Simulation summary

Formula	Space group	Case	Functional	Calculated bandgap energy [eV]
CdI2-type silicon(IV) sulfide	-	[11-20]–[0001] shear strain: +1.2%	LDA (VWN)	1.22
Cd2Si2PSbAs2	C2	-	HSE06 hybrid DFT	1.28
Bi5Al3Ga2	I-4m2	-	DFT-LDA	0.00
Al3InP2Sb2	R3m	-	mTASK	1.64
CaMg2I6	C2/m	-	vdW-DF3-opt1	3.47
La3CAs	Pm-3m	-	MS1	0.00
Al2Cd2S2Se3	P-3m1	lattice fixed to that of Mg2Al2S2Se3	DFT-LDA	0.47
CsAg2TlCl4	P2/m	on the lattice of CsK2TlCl4	r2SCAN meta-GGA	2.89